First-principles data

We ran r2SCAN meta-GGA on Hf2MnN12Nb2Ti7 (Imma) (distant dopant pair) and found that its shortest distance between the two Mn atoms is 5.521 Å.